First-principles data

Cu (copper) in R-3m, #166 by PET-OMAD-S (machine-learned potential) -> elastic Debye temperature θ$_D$ 355.2 K; vs observed: Cu (3-layer polytype, Fm-3m): Debye temperature = 315 K (calorimetric, Debye curve matched to heat capacity at half of 3R)
CuAg in P4/mmm, #123 by HISS+SOC -> elastic Debye temperature θ$_D$ 267.0 K
Rh$_3$PdBi$_8$ in C2/m, #12 by PET-MAD-S 1.6 (machine-learned potential) -> elastic Debye temperature θ$_D$ 96.49 K
K4ZnNiSe4 in C2/m by PBEsol -> elastic Debye temperature θ$_D$ 214.6 K
ZnPd$_2$Cr in Fmmm, #69 by MACE-MPA-0 (machine-learned potential) -> elastic Debye temperature θ$_D$ 357.2 K
RuMn$_2$Cr in Fm-3m, #225 by PBEsol (remark: doubtful) -> elastic Debye temperature θ$_D$ 406.9 K
Cs$_3$FrCl$_4$ in Cmmm, #65 by HSEsol -> elastic Debye temperature θ$_D$ 126.9 K
Y$_4$Te$_3$Se$_5$ in Fmm2, #42 by PET-MAD-S 1.6 (machine-learned potential) -> elastic Debye temperature θ$_D$ 227.9 K